DFT results

crystal & symmetry & system & functional & work function [eV] \\
\hline
Ba6Mg2In & Fmmm & (010) surface, 14.9 Å film & hybrid DFT (HSE06) & 2.42 \\
Ru$_6$Pt (0001) & R$\bar{3}$m, #166 & 15.4 Å thin film & hybrid DFT (HSE06) & 5.09 \\
Y2TeS & P63/mmc & (11-20) surface, 4.0 Å film & vdW-DF2 & 3.85 \\
BaAgZn2 & R-3m & (11-20) surface, 6.7 Å film & hybrid DFT (HSE06) & 2.92 \\